{"formula": "SiCoGe", "sg": "Pnma", "case": "+2% uniaxial strain along [010]", "xc": "PBEsol+DMFT", "maximum PM-phase persistent d-shell moment [Bohr magnetons]": 0.149, "maximum short-time (τ = 0) d-shell moment [Bohr magnetons]": 1.341, "quasiparticle mass enhancement": 1.273}